trigonal BaSi2 was studied in MS0, where its DOS near EF (about ±0.2 eV) equals 0.199 states/eV per atom and its Fermi velocity averaged over the Fermi surface equals 5.547 10⁵ m/s. Within DFT-PBEsol, AuPd2Sn (space group P4/mmm, #123) is found to have a DOS near EF (about ±0.2 eV) of 0.615 states/eV per atom, a Fermi velocity averaged over the Fermi surface of 4.549 10⁵ m/s, an isotropic shear modulus μ (Hill approximation) of 37.44 GPa, a Young's modulus E in the Hill approximation of 104.5 GPa, a second-order elastic constant C11 of 208.0 GPa and a second-order elastic constant C12 of 135.4 GPa. Nb2IrRh (space group P4/mmm, #123) was studied in hybrid DFT (HSE06), where its DOS near EF (about ±0.2 eV) equals 0.680 states/eV per atom and its Fermi velocity averaged over the Fermi surface equals 6.045 10⁵ m/s. GeSi6C (space group P3m1, #156) (biaxial ε∥ = +1.5%, (0001) plane) was studied in hybrid DFT (HSE06), where its DOS near EF (about ±0.2 eV) equals 0.030 states/eV per atom, its strain energy equals 5.779 meV atom⁻¹ and its avg. in-plane stress (+ = tension) equals 3.374 GPa. Within r2SCAN+SOC, W5Mo (space group P4/mmm, #123) is found to have a DOS near EF (about ±0.2 eV) of 0.419 states/eV per atom. Within hybrid DFT (HSE06), CdAg (space group P4/nmm, #129) (remark: doubtful: the k-mesh, or the interpolation on it, may be too coarse) is found to have a DOS near EF (about ±0.2 eV) of 0.221 states/eV per atom and a Fermi velocity averaged over the Fermi surface of 14.07 10⁵ m/s. CaNi3Al2 (space group P6/mmm) (at 4 GPa) was studied in hybrid DFT (HSE06) (remark: doubtful), where its DOS near EF (about ±0.2 eV) equals 0.228 states/eV per atom. Rh2ZnAl (space group P4/mmm, #123) was studied in SCAN, where its DOS near EF (about ±0.2 eV) equals 0.245 states/eV per atom and its Fermi velocity averaged over the Fermi surface equals 8.198 10⁵ m/s. BaRuPb2O6 (space group R-3, #148) was studied in AM05+SOC, where its DOS near EF (about ±0.2 eV) equals 0.448 states/eV per atom, its largest atomic spin magnetic moment equals 0.977 Bohr magnetons and its maximum absolute local orbital moment equals 0.054 Bohr magnetons. Within DFT (r2SCAN), AgPdAl2 (space group Fm-3m, #225) is found to have a DOS near EF (about ±0.2 eV) of 0.193 states/eV per atom, a Drude plasma energy ħω_p averaged over directions of 7.704 eV and an orientation-averaged ρλ product of 10.83 10⁻¹⁶ Ω m². CaLaCu4 (space group Imm2) (on the lattice of CaLaAu4) was studied in DFT-PBEsol, where its DOS near EF (about ±0.2 eV) equals 0.593 states/eV per atom. CeCuSeTe (space group R-3m, #166) was studied in DFT-PBEsol, where its DOS near EF (about ±0.2 eV) equals 2.614 states/eV per atom, its spin polarisation in the vicinity of the Fermi level equals 91.34 % and its largest atomic spin magnetic moment equals 0.820 Bohr magnetons. LaCoZn (space group P-6m2) was studied in WC, where its DOS near EF (about ±0.2 eV) equals 0.790 states/eV per atom and its Fermi velocity averaged over the Fermi surface equals 2.882 10⁵ m/s. Within SG4, Nb2Ti2CN2 (space group Imm2, #44) (in the unit cell of Nb2Mo2CN2) is found to have a DOS near EF (about ±0.2 eV) of 0.480 states/eV per atom. Within DFT-PBEsol, NbMo4Si (space group Amm2, #38) is found to have a DOS near EF (about ±0.2 eV) of 0.813 states/eV per atom. Within WC, Ti2VAu (space group P4_2/mmc, #131) is found to have a DOS near EF (about ±0.2 eV) of 0.822 states/eV per atom.